First-principles data

- amorphous Ga-Zn oxide (Ga:Zn = 1:1), O atom (bonded to 1 Ga and 3 Zn; 3.08 Å from the defect) at an O vacancy with one H 2.5 Å away (charge -1; as H on metal; the missing O was bonded to 1 Ga and 2 Zn; the metals nearest to the vacant site are Ga at 1.6 Å, Zn at 1.7 Å, Zn at 2.2 Å, Ga at 2.9 Å and Ga at 3.3 Å): r²SCAN (remark: such values missed their lab check; a learned potential made the glass; metals trap two of the electrons) oxygen-17 quadrupolar coupling C_Q 1.90 MHz, EFG tensor asymmetry 0.89
- amorphous gallium zinc oxide with an atomic Ga:Zn ratio of 5:1, O atom (bonded to 3 Ga and 1 Zn; 3.45 Å from the defect) at interstitial H (charge +1; as a hydroxyl; nearest metals Ga at 2.4 Å, Zn at 2.5 Å, Zn at 2.5 Å, Ga at 2.6 Å and Ga at 2.8 Å): LAK on r²SCAN geometries (remark: such values missed their lab check; a learned potential made the glass) oxygen-17 quadrupolar coupling C_Q -2.66 MHz
- amorphous indium gallium oxide with an atomic In:Ga ratio of 1:5, O atom (bonded to 2 Ga; 1.54 Å from the defect) at interstitial H (charge +1; as a hydroxyl; nearest metals Ga at 2.4 Å, Ga at 2.5 Å, In at 2.5 Å, Ga at 2.7 Å and Ga at 3.3 Å): HSE06 on r²SCAN geometries (remark: such values missed their lab check; a learned potential made the glass) oxygen-17 quadrupolar coupling C_Q -5.19 MHz
- amorphous indium zinc oxide with an atomic In:Zn ratio of 1:3, O atom (bonded to 2 In and 2 Zn; 3.07 Å from the defect) at interstitial H (charge -1; as H on metal; nearest metals Zn at 1.6 Å, In at 1.9 Å, Zn at 2.4 Å, Zn at 3.1 Å and Zn at 3.4 Å): HSE06 on r²SCAN geometries (remark: such values missed their lab check; a learned potential made the glass; usually not the lowest form at this charge) oxygen-17 quadrupolar coupling C_Q -3.97 MHz